Compound	Symmetry	Functional	Result
MgCs₄S₃	P1̄	r2SCAN meta-GGA	calculated density 3.82 g cm⁻³; energy above the lowest-energy combination of other phases 32 meV atom⁻¹; cohesive energy of the solid 3.04 eV/atom
Al₃Pt₂Ni	P3̄m1	r2SCAN meta-GGA	calculated density 10.76 g cm⁻³; energy above the lowest-energy combination of other phases 69 meV atom⁻¹; cohesive energy of the solid 5.36 eV/atom; DOS at EF 0.36 per eV per atom